DFT results

With transition-state theory on optB88-vdW//r2SCAN+rVV10, we obtain for tetrakis(dimethylamido)hafnium adsorbed on a full inhibitor layer of 1-hexyne (bound by BuCCH → C6H9* + ½ H2; 6.1 per nm²) on clean (111) surface of copper (lateral cell area 1.48 nm², under 10 Pa of gas) (remark: not checked against measurements; with estimated vibrations) a log10 θ_eq of the intact molecule at 250 °C, neglecting reactions of -9.9. Calculations on a Ga dangling bond back-bonded to three N atoms near the interface of SiO₂ on the polar faces of GaN (0.7 Å into the GaN from interface 1, the Ga face, (0001), of GaN against SiO2, total charge 0, reaction: Ga• + H2 → Ga-H + H) with HSE06 + transition-state theory with a kT/h prefactor (remark: one path at one site in one model; the released atom ends up bonded, not free; more than one step, with one saddle converged; the reactants have a lower arrangement; not checked against measurements) yield a lg(k_f/s⁻¹), ZPE-corrected, at 125 °C of 5.7 and a lg(k_f/s⁻¹), ZPE-corrected, at 400 °C of 8.9. With rev-vdW-DF2//r2SCAN+rVV10, we obtain for the etch step *ReCl4 + *Cl → ReCl5(g) (the Re is an adatom, and takes Cl from the terrace) on Re(0001) with 3.8×10¹⁴ Cl/cm² on its terrace (simulation cell with a 1.05 nm² cross-section parallel to the surface) (remark: not checked against measurements; the open-shell product is less sure) an E_rxn to the isolated products of 5.52 eV and a desorption energy (E_des) of the gas-phase product of 5.12 eV. Calculations on As on Si's site in β-Si3N4 in P63/m (charge -2, spin 1/2, about C1 symmetry, nucleus: As with 2 N at 1.88 to 1.91 Å, part of the defect and with the most spin) with HSE06 (remark: this charge is never the stable one; the sign means little, as η is near 1) yield a quadrupole coupling constant e²qQ/h of ⁷⁵As of 176 MHz and an asymmetry parameter of the electric-field-gradient (EFG) tensor of 0.96. With r2SCAN-D4//ωB97X-D3(BJ), we obtain for the gas-phase dissociative electron attachment e⁻ + MoCl(NCMe) → MoCl⁻ + MeCN (NCMe: acetonitrile) (remark: not checked against measurements; a ground state's spin is unsure) a thermochemical onset at 0 K of 0.35 eV. Calculations on an O atom (bonded to 3 In and 1 Zn; 3.40 Å from the defect) at interstitial H (charge -1; as H on metal; nearest metals In at 1.8 Å, Zn at 2.0 Å, Zn at 2.5 Å, Ga at 3.2 Å and Zn at 3.2 Å) in a-InGaZnO₄ obtained at a quenching rate of 270 K ps⁻¹ with r2SCAN (remark: not checked against measurements; a learned potential made the glass; usually not the lowest form at this charge; includes a lasting rearrangement of the glass; without the cell's charged background, about 0.2 eV higher per unit of positive charge; with the core hole its sign may differ) yield an O 1s binding energy shift without final-state effects, relative to the O average in the defect-free film of -0.88 eV and a ΔE_B(O 1s, initial state) with respect to the same site in the defect-free cell of -0.85 eV. Calculations on the reaction SiHF* → SiH* + F* on Mo(110) with rev-vdW-DF2 yield a TS F···Si distance (bond cleavage) of 2.17 Å, an absolute value of the transition-state imaginary frequency, frozen slab of 201 cm-1, a q_Bader(ads) at the TS of -0.66 e and a zero-point energy correction to the forward activation energy of -0.01 eV. Calculations on the gas-phase dissociation BH(NEtMe)⁺ → B(NEtMe) + H⁺ with ωB97M-V//ωB97X-D3(BJ) (remark: not checked against measurements) yield a 0 K dissociation energy of 10.23 eV. Calculations on the initial uptake of Mo(C6H6)2 with no inhibitor on clean TiN(100) versus amorphous Al₂O₃ with a surface OH density of 7.2 per nm² (precursor pressure of 10 Pa) with transition-state theory on optB88-vdW//r2SCAN+rVV10 (no better than guessing on published processes) (remark: r2SCAN+rVV10 missed its lab check on sticking probabilities; first steps on ideal surfaces, not a film's selectivity; one patch of a glass that a learned potential made; the slab has a lower form; this approach missed its lab check on selectivity; uptake on Al2O3 is rough) yield an orders of magnitude in uptake-rate ratio, TiN(100) over Al₂O₃, at 150 °C of 4.1, an orders of magnitude in uptake-rate ratio, TiN(100) over Al₂O₃, at 250 °C of 3.1 and an orders of magnitude in uptake-rate ratio, TiN(100) over Al₂O₃, at 350 °C of 2.5. With harmonic transition-state theory on r2SCAN+rVV10//rev-vdW-DF2, we obtain for the reaction Al(C2H5)I* → Al(C2H5)* + I* on Al-terminated Al3Ta(110) (remark: the same calculation in rev-vdW-DF2 missed its lab check on barriers; the saddle has no imaginary mode on a rigid slab) a base-10 logarithm of the forward reaction rate constant in s⁻¹ at 200 °C of 9.2, a base-10 logarithm of the forward reaction rate constant in s⁻¹ at 300 °C of 9.8, a base-10 logarithm of the forward reaction rate constant in s⁻¹ at 400 °C of 10.2 and a log10(k_rev/s⁻¹) at 300 °C, per site at unit coverages of 12.8. With r2SCAN+rVV10, we obtain for the etch step HF(g) → F (on 1 In) + H (on 1 O) (HF splitting its H-F bond, starting over In and O) on hydroxylated bixbyite In2O3(111), with 3.4 bridging OH per nm² (1.78 nm² cell) (remark: not checked against measurements; no saddle was found; the barrier from the intact adsorbed state is unknown) an activation energy relative to the start of the reaction path of 0.00 eV. Calculations on wurtzite GaN with Zn on 4.17% of the cation sites and Si on 4.17% of the cation sites (stress-free, one quasi-random Ga44Zn2Si2N48 cell, single domain) with r2SCAN+rVV10 yield a clamped-ion piezoelectric constant e33 of -0.86 C m⁻², an e33, ionic part of 1.65 C m⁻² and a clamped-ion elastic stiffness constant c33 of 471 GPa. Calculations on Ru interstitial migration in α-Al₂O₃ (path: the lowest for long-range travel within one plane, charge +1) with r2SCAN (remark: a rival form or path lies close; the supercell may bias an open shell's anisotropy; not checked against measurements) yield a lowest principal component of the activation elastic dipole tensor, transition state minus the orientation average of the ground state (positive if the crystal expands) of -2.3 eV, a middle principal value of the elastic dipole difference between the transition state and the orientational average of the ground state, positive for expansion of 6.6 eV and a largest principal value of the saddle-point elastic dipole tensor relative to the orientationally averaged ground-state dipole tensor (positive for lattice expansion) of 14.7 eV. Calculations on w-ZnO:Be with Be at 8.33% of cation sites (no applied stress, one SQS realization with cell contents Zn₄₄Be₄O₄₈) with r2SCAN+rVV10 (remark: not checked against measurements) yield a static dielectric constant in the c-plane, strain-clamped of 8.62 and a static k value along c at fixed strain of 9.44. With ωB97M(2)//PBE0-D3(BJ), we obtain for the gas-phase reaction Si(SiMe3)F3 → SiF3 + SiMe3 a BDE_298 of 363.2 kJ mol⁻¹. With a mean-field microkinetic model on RPBE//rev-vdW-DF2 (worse than guessing on published processes), we obtain for thermal ALD of PtSi on Si-terminated PtSi(011) (axes b < a < c) from Pt(CH3)3Cp, then Si2H6 (doses: 10 Pa for 2 s then 100 Pa for 10 s, with 5 s purges) (remark: this model missed its lab check; the model has no sink for the precursor's carbon, so any that stays limits growth; saturation is unsure, as dense layers rebuild the surface; no growth of PtSi; that may be false, as this functional puts deposition too far uphill) a net growth per cycle (GPC) of Pt at 400 °C of 0.00 atoms/nm² and a net growth per cycle (GPC) of Si at 400 °C of 0.00 atoms/nm². Calculations on Mn replacing La (Mn_La) in A-type La₂O₃ (M_tot = 2 μ_B at q = +2, M_tot = 3 μ_B at q = +1) with r2SCAN (remark: one charge is never the lowest (negative U); such values missed their lab check) yield an emission FWHM at 0 K for electron capture in charge state +2 of 0.53 eV. Calculations on interstitial B in monoclinic HfO2 in P21/c (net spin 1 μB at charge +2 and 0 μB at charge +1, in a metastable form at charge +2) with HISS (remark: one charge is never the lowest (negative U); this method missed its lab check) yield a (2+/+) level relative to the valence band maximum of 3.65 eV and a (2+/+) level's depth below the conduction band minimum of 2.93 eV. With transition-state theory with Eckart tunneling on r2SCAN-D4//ωB97X-D3(BJ), we obtain for the insertion reaction MoOCl₃ + SiCl₂ → MoO(SiCl₃)Cl₂ in the gas phase (remark: the same calculation in ωB97M-V missed its lab check on rates; in ωB97M-V at 300 °C it's limited by collisions, so only an upper bound; overstated, as the saddle lies below the reactants; may be far slower at low pressure) a log10 of the high-pressure-limit rate constant (cm³ molecule⁻¹ s⁻¹) at 100 °C of -9.6, a log10 of the high-pressure-limit rate constant (cm³ molecule⁻¹ s⁻¹) at 200 °C of -9.5, a log10 of the high-pressure-limit rate constant (cm³ molecule⁻¹ s⁻¹) at 300 °C of -9.5 and a log10 of the high-pressure-limit rate constant (cm³ molecule⁻¹ s⁻¹) at 400 °C of -9.4. With PBEsol, we obtain for a SrTiO₃/LaAlO₃ superlattice (perovskite structure, (111) orientation) (3 cation planes alternating with 1, at zero stress, P1 space group, pseudo-cubic axes ordered a ≤ b ≤ c) (remark: the same calculation in r2SCAN+rVV10 missed its lab check; the cell is polar, so this may be a frozen ferroelectric's response; omits the quantum motion that keeps real SrTiO3 non-polar) a polar soft-mode frequency ω_SM along a of 94 cm-1, a polar soft-mode frequency ω_SM along b of 133 cm-1, a soft-mode frequency (E ∥ c) of 164 cm-1, a soft-mode share of the a-axis lattice permittivity of 0.11, a ratio of the soft-mode dielectric strength to the ionic permittivity along b of 0.11 and a proportion of the ionic dielectric response along c arising from the soft phonon of 0.25. Calculations on gaseous MoH2 (name: molybdenum dihydride) with ωB97M-V//ωB97X-D3(BJ) yield a proportion of Mo 5s character in the extra electron's orbital in the optimised anion structure of 51 %, a proportion of Mo 4d character in the extra electron's orbital in the optimised anion structure of 47 % and an rms radius of the added electron's orbital at the anion equilibrium geometry of 1.8 Å. Calculations on the aqueous cleavage of the Sn-O bond of Sn(CH3)(OH)2-OSn(OH)2CH3 (a cluster model of a tin-oxo resist) by HF2⁻ (3 extra explicit H2O, [etchant] = 1 M, incoming ligand coordinates to the metal first) with PBE0-D3(BJ)/SMD//B3LYP-D4 (remark: this method missed its lab check; includes the metal's uptake of water; the metal may hold too few waters; forms with a further bridge, which can be much lower, were left out) yield a Gibbs free energy of the reactant complex relative to the separated reactants at 25 °C of 8.1 kJ mol⁻¹, a ΔG for forming the first intermediate, with the bond unbroken and a new non-water ligand on the metal, from the separate reactants at 25 °C of -15.7 kJ mol⁻¹, a Gibbs energy at 25 °C of the second transition state, where the tin–fluorine bond forms, referenced to infinitely separated reactants of 4.8 kJ mol⁻¹, a G(INT2) − G(separated reactants) at 25 °C (bond intact, new non-aqua ligand on the metal) of -38.5 kJ mol⁻¹, a free energy of the third transition state (2 hydrogen transfers) relative to the isolated reactants at 25 °C of -10.5 kJ mol⁻¹ and a free energy of intermediate 3 with respect to the isolated reactants at 25 °C (bond not yet cleaved, metal bearing a new group other than water) of -38.5 kJ mol⁻¹. With BEEF-vdW + harmonic transition-state theory on rescaled rev-vdW-DF2 geometries and vibrations, we obtain for inward hopping of H at the Nb (110) facet (H coverage 1.6 atoms/nm², from the most stable subsurface site up to 2.15 Å deep to the most stable site at 2.15–4.3 Å depth, tunneling neglected) a log₁₀ k (T = 200 °C, k in s⁻¹) of 12.0, a log₁₀ k (T = 300 °C, k in s⁻¹) of 12.2 and a log₁₀ k (T = 400 °C, k in s⁻¹) of 12.4. With transition-state theory on ωB97M-V//r2SCAN+rVV10, we obtain for the reaction Si(nBu)(OH)3 → C4H11O3Si* + H* (by O-H scission, opening one of the surface's Si-O bonds; Si(nBu)(OH)3 = butyltrihydroxysilane) on SiOCH, modeled as methylated amorphous SiO₂ with 2.8 Si-CH₃ and 1.4 OH per nm² (lateral cell area 1.45 nm², under 10 Pa of gas) (remark: r2SCAN+rVV10 missed its lab check on sticking probabilities; one patch of a glass that a learned potential made; the slab may have a lower form) an Arrhenius activation energy for reaction from the adsorbed state (250 °C) of 0.87 eV, a log10 of the rate constant from the adsorbed state in s⁻¹ at 250 °C of 4.1, a log10(k_−1/s⁻¹) for the reverse step at 250 °C of 0.2 and a log10(r_fwd / s⁻¹) per site at 250 °C, reverse reaction neglected of -1.2. Calculations on a 4-layer stack of H-MoTe2 in AbA BcB AbA BcB stacking (site letters run upward, anions uppercase, external field D/ε0 measured along the upward normal, nuclei fixed, step = V_above − V_below in vacuum once the external field's own potential is taken out) with rev-vdW-DF2 (remark: not checked against measurements) yield a potential step at an applied field of 2 V/nm of 5062.2 mV. Calculations on the gas-phase silylation Rh(acac)(cod) + Si2H6 → Rh(SiH3)(cod) + SiH3OC(CH3)(CHC(CH3)(O)) (acac: acetylacetonate, cod: 1,5-cyclooctadiene) with transition-state theory with Eckart tunneling on r2SCAN-D4//ωB97X-D3(BJ) (remark: not checked against measurements; a far lower saddle may exist) yield a log10 of the high-pressure-limit rate constant (cm³ molecule⁻¹ s⁻¹) at 100 °C of -23.7, a log10 of the high-pressure-limit rate constant (cm³ molecule⁻¹ s⁻¹) at 200 °C of -20.8, a log10 of the high-pressure-limit rate constant (cm³ molecule⁻¹ s⁻¹) at 300 °C of -19.8 and a log10 of the high-pressure-limit rate constant (cm³ molecule⁻¹ s⁻¹) at 400 °C of -19.1. With PBEsol on HSE06 geometries, we obtain for a Si self-interstitial (Siᵢ) in diamond cubic Si in No. 227 (charge -1, spin 1/2, about C2v symmetry, nucleus: Si with 4 Si at 2.35 to 2.36 Å, 6.72 Å from the atom with the most spin, mean of 4 alike) (remark: probably depends on the cell's size; sensitive to the k-mesh) a net unpaired spin inside the atomic Voronoi polyhedron of 0.006 electrons. With rev-vdW-DF2 on r2SCAN+rVV10 geometries, we obtain for the reaction B-N + H2 → B-H + H-N of one molecule with one B-N bond in amorphous SiBCN with 8% H (modelled as Si28B24N54C8H10) (at one 1.44 Å bond picked for a low product, with the attacked B bonded to 2 N and 1 C, and the leaving N to 1 H and 2 B at angles of 104° and 114° to the bond) (remark: the same calculation in r2SCAN+rVV10 missed its lab check on reaction energies; the glass is a bond-switching model; this glass's gap and easiest reactions may be those of defects) a ΔE_r with respect to the isolated gas molecule and the empty glass host (exothermic if < 0) of -1.42 eV. Calculations on a recoiling Ge atom in SiGe in F-43m (bonded to 4 Si, 144-atom cell at 0 K, kicked about 3° off [110], 33° from pointing at a bonded neighbour, on a line that passes 0.2 Å from the Ge atom 3.9 Å ahead, one trajectory after a recoil of 27.1 eV) with r2SCAN molecular dynamics yield a distance between the recoiling atom and its original site 5.31 fs into the recoil of 0.45 Å, a distance between the recoiling atom and its original site 8.05 fs into the recoil of 0.67 Å, a distance between the recoiling atom and its original site 12.42 fs into the recoil of 1.00 Å, a distance between the recoiling atom and its original site 18.9 fs into the recoil of 1.44 Å, a distance between the recoiling atom and its original site 25.92 fs into the recoil of 1.87 Å and a distance between the recoiling atom and its original site 38.96 fs into the recoil of 2.48 Å. Calculations on a Si vacancy near the interface of SiO2 on Si(001) under 1.5% biaxial compression (7.7 Å on the Si side of interface 1, site bonded to 4 Si atoms) with HSE06 (remark: one site in one model) yield a net magnetic moment (spin only) in charge state -2 of 0.00 μ_B and a nearest Si–Si spacing across the vacancy for q = -2 of 2.56 Å. With PBE0-D4//rev-vdW-DF2, we obtain for the sublimation 1/2 Ga2(hmds)2(Me)2(NH2)2(s) → GaC7H23N2Si2(g) (crystalline molecular solid, P21/c symmetry, primitive-cell Z = 2) (remark: the same calculation in rev-vdW-DF2 missed its lab check on differences between like compounds) a ΔE_sub (static, no vibrations) of 168.0 kJ mol⁻¹ and a subl. enthalpy (298 K, ΔE_static − 2RT approximation) of 163.1 kJ mol⁻¹. With rev-vdW-DF2, we obtain for adsorbed C₂H₅ on Si-terminated CoSi₂(111) a shortest C–Si bond length between adsorbate and surface of 1.92 Å, a carbon–hydrogen bond length in the adsorbate of 1.10 Å and a d(C–C) in the adsorbate of 1.53 Å.